First-principles data

- Rb2SnO2 in P212121: r2SCAN energy to give off O2 6.52 eV per molecule, mass that the first step gives off as O2 3.7 %
- Bi3ScO6 in R-3: r2SCAN (remark: the crystal is unstable) energy to give off O2 4.02 eV per molecule
- YBi(BO3)2 in R-3: r2SCAN (remark: the crystal is unstable) energy to give off O2 3.62 eV per molecule
- MgSn2O5 in Cmcm: r2SCAN (remark: the crystal is unstable) energy to give off O2 5.30 eV per molecule
- perovskite SrBiO3: r2SCAN energy to give off O2 1.57 eV per molecule, mass that the first step gives off as O2 2.3 %
- BaCu2O2 in I41/amd: r2SCAN energy to give off O2 3.64 eV per molecule, mass that the first step gives off as O2 2.7 %
- BiAl(BO3)2 in R-3: r2SCAN (remark: the crystal is unstable) energy to give off O2 4.34 eV per molecule
- O'3-sodium nickel oxide, species: O2: r2SCAN energy to give off O2 3.86 eV per molecule, mass that the first step gives off as O2 5.3 %